TiMnNi2Ir2Al2 (P-4m2) | r2SCAN | Ir 5d orbital occupancy per atom 8.1 | centre of gravity of the occupied Ir 5d states with respect to the Fermi energy -3.75 eV | Al 3p orbital occupancy per atom 2.5 | centre of gravity of the occupied Al 3p states with respect to the Fermi energy -4.30 eV
MgInCl3 (Pnma) | r2SCAN+rVV10 | In 5s orbital occupancy per atom 1.9 | centre of gravity of the occupied In 5s states with respect to the top of the valence band -2.09 eV | In 5p orbital occupancy per atom 0.8 | Cl 3p orbital occupancy per atom 5.6 | centre of gravity of the occupied Cl 3p states with respect to the top of the valence band -3.13 eV
C17H17BrN2 (No. 2) | r2SCAN+rVV10 | Br 4p orbital occupancy per atom 5.0 | centre of gravity of the occupied Br 4p states with respect to the top of the valence band -2.96 eV
FeNbTe2 (No. 53) | r2SCAN+rVV10 | Fe 3d orbital occupancy per atom 6.8 | centre of gravity of the occupied Fe 3d states with respect to the Fermi energy -2.82 eV | Nb 4d orbital occupancy per atom 4.4 | centre of gravity of the occupied Nb 4d states with respect to the Fermi energy -2.55 eV | Te 5s orbital occupancy per atom 1.8 | centre of gravity of the occupied Te 5s states with respect to the Fermi energy -11.80 eV
Sc6BiAs2S3 (C2/m) | r2SCAN | As 4s orbital occupancy per atom 1.6 | centre of gravity of the occupied As 4s states with respect to the Fermi energy -11.54 eV | As 4p orbital occupancy per atom 4.1 | centre of gravity of the occupied As 4p states with respect to the Fermi energy -3.40 eV | S 3p orbital occupancy per atom 4.8 | centre of gravity of the occupied S 3p states with respect to the Fermi energy -5.38 eV
NaPb2GaBr6 (R3) | r2SCAN+rVV10 | Br 4p orbital occupancy per atom 5.4 | centre of gravity of the occupied Br 4p states with respect to the top of the valence band -2.26 eV
MgGaAl14 (No. 38) | r2SCAN | Ga 4s orbital occupancy per atom 1.2 | centre of gravity of the occupied Ga 4s states with respect to the Fermi energy -5.87 eV | Ga 4p orbital occupancy per atom 2.3 | centre of gravity of the occupied Ga 4p states with respect to the Fermi energy -4.13 eV | Al 3p orbital occupancy per atom 2.1 | centre of gravity of the occupied Al 3p states with respect to the Fermi energy -4.47 eV
CsTl2(CO3)2 (P-1) | r2SCAN | C 2p orbital occupancy per atom 1.4 | centre of gravity of the occupied C 2p states with respect to the Fermi energy -6.36 eV | O 2p orbital occupancy per atom 4.7 | centre of gravity of the occupied O 2p states with respect to the Fermi energy -3.65 eV
Y3Pd2Zn (P-3m1) | r2SCAN | Y 4d orbital occupancy per atom 2.1 | centre of gravity of the occupied Y 4d states with respect to the Fermi energy -2.12 eV | Pd 4d orbital occupancy per atom 9.3 | centre of gravity of the occupied Pd 4d states with respect to the Fermi energy -3.34 eV | Zn 3d orbital occupancy per atom 9.9 | centre of gravity of the occupied Zn 3d states with respect to the Fermi energy -7.35 eV
CmZnAl3 (No. 107) | r2SCAN | occupation number n_6d per Cm atom 2.6 | centroid of the occupied Cm 6d PDOS (EF = 0) -2.73 eV | occupation number n_5f per Cm atom 7.1 | centroid of the occupied Cm 5f PDOS (EF = 0) -3.91 eV | Zn 3d orbital occupancy per atom 9.9 | centre of gravity of the occupied Zn 3d states with respect to the Fermi energy -8.15 eV
Hf6PtAs2 (No. 189) | r2SCAN | Hf 5d orbital occupancy per atom 3.1 | centre of gravity of the occupied Hf 5d states with respect to the Fermi energy -2.23 eV | Pt 5d orbital occupancy per atom 8.7 | centre of gravity of the occupied Pt 5d states with respect to the Fermi energy -4.81 eV | As 4s orbital occupancy per atom 1.5 | centre of gravity of the occupied As 4s states with respect to the Fermi energy -12.07 eV
PbTh(PO4)2 (No. 2) | r2SCAN | Th 5f orbital occupancy per atom 0.5 | centre of gravity of the occupied Th 5f states with respect to the top of the valence band -2.78 eV | P 3p orbital occupancy per atom 1.0 | centre of gravity of the occupied P 3p states with respect to the top of the valence band -5.28 eV | O 2p orbital occupancy per atom 4.9 | centre of gravity of the occupied O 2p states with respect to the top of the valence band -2.99 eV
Th3Bi4 (I-43d) | r2SCAN+rVV10 | Th 6d orbital occupancy per atom 2.6 | Th 5f orbital occupancy per atom 0.5 | centre of gravity of the occupied Th 5f states with respect to the top of the valence band -1.25 eV | Bi 6s orbital occupancy per atom 1.6 | centre of gravity of the occupied Bi 6s states with respect to the top of the valence band -10.68 eV | Bi 6p orbital occupancy per atom 3.5
Rb2AgHgF6 (No. 225) | r2SCAN | Rb 4p orbital occupancy per atom 6.0 | centre of gravity of the occupied Rb 4p states with respect to the Fermi energy -9.57 eV | Ag 4d orbital occupancy per atom 9.4 | centre of gravity of the occupied Ag 4d states with respect to the Fermi energy -2.66 eV | Hg 5d orbital occupancy per atom 9.8 | centre of gravity of the occupied Hg 5d states with respect to the Fermi energy -5.31 eV
HfTi2SnC (No. 123) | r2SCAN | Hf 5d orbital occupancy per atom 3.2 | centre of gravity of the occupied Hf 5d states with respect to the Fermi energy -2.97 eV | Ti 3d orbital occupancy per atom 2.9 | centre of gravity of the occupied Ti 3d states with respect to the Fermi energy -2.18 eV | Sn 5s orbital occupancy per atom 1.3 | centre of gravity of the occupied Sn 5s states with respect to the Fermi energy -8.74 eV
Ca2YGa8 (No. 71) | r2SCAN | Y 4d orbital occupancy per atom 1.9 | centre of gravity of the occupied Y 4d states with respect to the Fermi energy -2.02 eV | Ga 4s orbital occupancy per atom 1.0 | centre of gravity of the occupied Ga 4s states with respect to the Fermi energy -6.95 eV | Ga 4p orbital occupancy per atom 2.4 | centre of gravity of the occupied Ga 4p states with respect to the Fermi energy -3.18 eV
C20H22Cl2N2O6PdS2 (No. 2) | r2SCAN+rVV10 | Cl 3p orbital occupancy per atom 5.6 | centre of gravity of the occupied Cl 3p states with respect to the top of the valence band -1.78 eV
K2SrAcO4 (No. 10) | r2SCAN | K 3p orbital occupancy per atom 6.0 | centre of gravity of the occupied K 3p states with respect to the Fermi energy -12.65 eV | Ac 6d orbital occupancy per atom 1.2 | centre of gravity of the occupied Ac 6d states with respect to the Fermi energy -1.64 eV | Ac 5f orbital occupancy per atom 0.5 | centre of gravity of the occupied Ac 5f states with respect to the Fermi energy -1.16 eV
CaBi2Al2O7 (R32) | r2SCAN | O 2p orbital occupancy per atom 5.1 | centre of gravity of the occupied O 2p states with respect to the top of the valence band -1.87 eV
NbPd12Al3 (No. 123) | r2SCAN | Nb 4d orbital occupancy per atom 3.9 | centre of gravity of the occupied Nb 4d states with respect to the Fermi energy -3.29 eV | Pd 4d orbital occupancy per atom 9.3 | centre of gravity of the occupied Pd 4d states with respect to the Fermi energy -2.98 eV | Al 3p orbital occupancy per atom 1.9 | centre of gravity of the occupied Al 3p states with respect to the Fermi energy -3.89 eV
stannous metaphosphate (SnP2O6) (No. 61) | r2SCAN+rVV10 | Sn 5s orbital occupancy per atom 1.7 | centre of gravity of the occupied Sn 5s states with respect to the top of the valence band -2.96 eV | Sn 5p orbital occupancy per atom 1.0 | centre of gravity of the occupied Sn 5p states with respect to the top of the valence band -3.62 eV | P 3p orbital occupancy per atom 1.1 | centre of gravity of the occupied P 3p states with respect to the top of the valence band -6.65 eV
WCr4Pt (No. 216) | r2SCAN | W 5d orbital occupancy per atom 5.0 | centre of gravity of the occupied W 5d states with respect to the Fermi energy -2.48 eV | Cr 3d orbital occupancy per atom 5.2 | centre of gravity of the occupied Cr 3d states with respect to the Fermi energy -2.30 eV | Pt 5d orbital occupancy per atom 8.8 | centre of gravity of the occupied Pt 5d states with respect to the Fermi energy -4.34 eV
Sc4As3Te (No. 194) | r2SCAN | Sc 3d orbital occupancy per atom 1.8 | centre of gravity of the occupied Sc 3d states with respect to the Fermi energy -2.98 eV | As 4s orbital occupancy per atom 1.6 | centre of gravity of the occupied As 4s states with respect to the Fermi energy -11.29 eV | As 4p orbital occupancy per atom 4.1 | centre of gravity of the occupied As 4p states with respect to the Fermi energy -3.21 eV
Ba2CuZnO2Se2 (No. 156) | r2SCAN | Ba 5p orbital occupancy per atom 5.8 | centre of gravity of the occupied Ba 5p states with respect to the Fermi energy -11.39 eV | Cu 3d orbital occupancy per atom 9.5 | centre of gravity of the occupied Cu 3d states with respect to the Fermi energy -2.35 eV | Zn 3d orbital occupancy per atom 10 | centre of gravity of the occupied Zn 3d states with respect to the Fermi energy -6.13 eV